Simulation summary

According to r2SCAN, CsAuC2 (space group P4/mmm, no. 123) has an E(VB) − E(VB−1) of 0.00 eV.
According to r2SCAN, K2SrBe2Cl8 (space group R-3m) has an E(VB) − E(VB−1) of 0.00 eV.
According to r2SCAN, BiBO3 (space group P2/c) has an E(VB) − E(VB−1) of 0.48 eV.
At the r2SCAN+rVV10 level, RbNaSc2Cl8 (space group R-3, no. 148) shows an E(VB) − E(VB−1) of 0.00 eV.
At the r2SCAN+rVV10 level, WMoTe3Se (space group P3m1, no. 156) shows an E(VB) − E(VB−1) of 0.10 eV.
At the r2SCAN+rVV10 level, C7H14ClNO6 (space group P-1) shows an E(VB) − E(VB−1) of 0.01 eV.
At the r2SCAN level, ordered Mg0.5Zn0.5S (space group R3m, no. 160) shows an E(VB) − E(VB−1) of 0.00 eV.
According to r2SCAN+rVV10, Sr4Bi2S (space group I4/mmm, no. 139) has an E(VB) − E(VB−1) of 0.17 eV.
At the r2SCAN+rVV10 level, RbAgSe (space group P6_3/mmc, no. 194) shows an E(VB) − E(VB−1) of 0.00 eV.
At the r2SCAN level, NaS3 (space group P2_1/c, no. 14) shows an E(VB) − E(VB−1) of 0.08 eV.
At the r2SCAN+rVV10 level, Tl2PdI2Cl4 (space group C2/m, no. 12) shows an E(VB) − E(VB−1) of 0.33 eV.
According to r2SCAN+rVV10, BiGeTe3 (space group P-31m, no. 162) has an E(VB) − E(VB−1) of 0.58 eV.
According to r2SCAN+U+rVV10, In2TiF8 (space group C2/m, no. 12) has an E(VB) − E(VB−1) of 2.40 eV.
According to r2SCAN, Rb2U3ZrO12 (space group R-3m, no. 166) has an E(VB) − E(VB−1) of 0.05 eV.
At the r2SCAN+rVV10 level, Ba6As3N (space group R-3) shows an E(VB) − E(VB−1) of 0.03 eV.
According to r2SCAN+rVV10, K3Bi2ScSe6 (space group C2/m) has an E(VB) − E(VB−1) of 0.34 eV.
According to r2SCAN+rVV10, CsTl2AgBr4 (space group Cmcm, no. 63) has an E(VB) − E(VB−1) of 0.13 eV.
At the r2SCAN level, NaAg3O2 (space group Ibam, no. 72) shows an E(VB) − E(VB−1) of 0.03 eV.
At the r2SCAN+rVV10 level, CsRbBeI4 (space group P21/m) shows an E(VB) − E(VB−1) of 0.01 eV.
According to r2SCAN+rVV10, CHF2KO4S2 (space group P2_1/c, no. 14) has an E(VB) − E(VB−1) of 0.00 eV.
According to r2SCAN, Cs2KYF6 (space group Fm-3m, no. 225) has an E(VB) − E(VB−1) of 0.00 eV.
At the r2SCAN+rVV10 level, KLi2AcAs2 (space group P-3m1) shows an E(VB) − E(VB−1) of 0.00 eV.
At the r2SCAN+rVV10 level, NaMgTeI (space group P3m1) shows an E(VB) − E(VB−1) of 0.00 eV.
According to r2SCAN+rVV10, CsHgRhCl6 (space group P312) has an E(VB) − E(VB−1) of 0.00 eV.
At the r2SCAN+rVV10 level, C26H32Cl4N4O2Pt (space group P-1, no. 2) shows an E(VB) − E(VB−1) of 0.14 eV.
At the r2SCAN+rVV10 level, C10H8ClN (space group Pca2_1, no. 29) shows an E(VB) − E(VB−1) of 0.00 eV.
At the r2SCAN level, Rb2PtBr2F4 (space group I4/mmm, no. 139) shows an E(VB) − E(VB−1) of 0.00 eV.
At the r2SCAN level, AcBS3 (space group Pna2_1, no. 33) shows an E(VB) − E(VB−1) of 0.00 eV.
According to r2SCAN, YMgO(BO3) (space group Pnma, no. 62) has an E(VB) − E(VB−1) of 0.09 eV.
According to r2SCAN, PrZr3F15 (space group R3m, no. 160) has an E(VB) − E(VB−1) of 0.03 eV.
According to r2SCAN, SrYAgSe2S (space group Cmcm, no. 63) has an E(VB) − E(VB−1) of 0.00 eV.
According to r2SCAN, PdSi64 (space group P-43m) has an E(VB) − E(VB−1) of 0.00 eV.